Calculated properties

| crystal | space group | system | method | result |
|---|---|---|---|---|
| AlB<sub>2</sub>N<sub>3</sub> | Cm | at 10 GPa | r2SCAN+rVV10 | longest B bond length in the first coordination shell 1.471 angstrom; relative change in volume ΔV/V<sub>0</sub> -4.933 % |
| CrB-type NbB | - | -0.8% biaxial strain in the (001) plane | r2SCAN meta-GGA | longest B bond length in the first coordination shell 1.891 angstrom; strain perpendicular to the (001) plane 0.418 % |
| B3P2Sb | Imm2 | - | r2SCAN meta-GGA | longest B bond length in the first coordination shell 2.204 angstrom |
| TiAgB | Cmcm | +2.4% biaxial strain in the (100) plane | r2SCAN meta-GGA | longest B bond length in the first coordination shell 1.789 angstrom; strain perpendicular to the (100) plane -2.392 % |
| FeB<sub>2</sub> | Pnma | - | r2SCAN meta-GGA | longest B bond length in the first coordination shell 2.216 angstrom |
| Al<sub>3</sub>BNP<sub>3</sub> | Cm | at 4 GPa | HSE06 hybrid DFT | longest B bond length in the first coordination shell 1.598 angstrom; relative change in volume ΔV/V<sub>0</sub> -3.293 % |
| BClBrI | P2<sub>1</sub>/m | at 3 GPa | HSE06+D3 | longest B bond length in the first coordination shell 2.094 angstrom; relative change in volume ΔV/V<sub>0</sub> -26.55 % |
| InGaB<sub>2</sub>N<sub>4</sub> | Amm2 | - | r2SCAN meta-GGA | longest B bond length in the first coordination shell 1.789 angstrom |
| SrBiBS<sub>4</sub> | C2/m | +2.4% biaxial strain in the (100) plane | r2SCAN meta-GGA | longest B bond length in the first coordination shell 1.813 angstrom; strain perpendicular to the (100) plane -1.564 % |
| orthorhombic WB | - | -2.4% uniaxial strain along [010] | r2SCAN meta-GGA | longest B bond length in the first coordination shell 1.869 angstrom; average lateral strain 0.780 % |
| GaBNP | Pmc2<sub>1</sub> | -3.6% uniaxial strain along [100] | r2SCAN meta-GGA | longest B bond length in the first coordination shell 1.674 angstrom; average lateral strain 0.589 % |
| Mn2AlB2 MAB phase | Cmmm | +1% biaxial strain in the (001) plane | r2SCAN meta-GGA | longest B bond length in the first coordination shell 1.754 angstrom; strain perpendicular to the (001) plane -0.383 % |
| BaSrMgB<sub>2</sub>S<sub>6</sub> | Cm | -2% biaxial strain in the (100) plane | r2SCAN meta-GGA | longest B bond length in the first coordination shell 1.819 angstrom; strain perpendicular to the (100) plane 1.479 % |
| TaRh<sub>2</sub>B<sub>4</sub> | Immm | -1.5% uniaxial strain along [001] | r2SCAN meta-GGA | longest B bond length in the first coordination shell 1.840 angstrom; average lateral strain 0.449 % |
| B<sub>3</sub>N<sub>2</sub>P | C222 | at 1.5 GPa | r2SCAN meta-GGA | longest B bond length in the first coordination shell 1.844 angstrom; relative change in volume ΔV/V<sub>0</sub> -0.549 % |
| InAlB2P4 | Pmm2 | at 5 GPa | HSE06 hybrid DFT | longest B bond length in the first coordination shell 2.051 angstrom; relative change in volume ΔV/V<sub>0</sub> -4.078 % |